Ni3InN (Pm-3m), species: N2 by r2SCAN → N₂ removal energy averaged over the entire N₂ content 0.49 eV per molecule, total releasable N₂ content by weight 4.6 %